{"compound": "tetragonal Ru2Al3", "space_group": "#139", "system": "O bound to the Al vacancy, the lowest of the inequivalent Al sites, O next to 4 Al and 1 Ru, one Ru atom moved from its own site to a site of Al", "method": "r2SCAN+rVV10 on rescaled r2SCAN geometries", "remark": "not checked against measurements", "binding energy E_b between the vacancy and the O interstitial (zero-point vibrations omitted, positive if binding is favourable) [eV]": 1.23, "E_b(O–vacancy) for interstitial O (positive = bound, incl. r²SCAN ZPE) [eV]": 1.25}
{"compound": "In-Zn-O in the amorphous phase (In:Zn at. ratio 1:1)", "system": "In atom (bonded to 5 O and 1 H; to 5 O without the defect; 1.96 Å from the defect) at interstitial H (charge -1; as H on metal; nearest metals In at 2.0 Å, In at 2.0 Å, Zn at 2.8 Å, In at 2.9 Å and In at 3.8 Å)", "method": "HSE06 on r2SCAN geometries", "remark": "such values missed their lab check, which had only other elements; a learned potential made the glass; usually not the lowest form at this charge", "indium-115 quadrupolar coupling C_Q [MHz]": 247}